We ran HSE06 on gold replacing gallium in gallium arsenide GaAs (charge +1, spin 3/2, about C3v symmetry, nucleus: As with 4 Ga at 2.45 to 2.46 Å, 6.21 Å from the atom with the most spin, mean of 3 alike) (remark: the ground state is unsure; rough, as it's sensitive to the k-mesh) and found that its ⁷⁵As nuclear quadrupole coupling constant is 18.2 MHz and its quadrupolar asymmetry parameter η_Q is 0.05.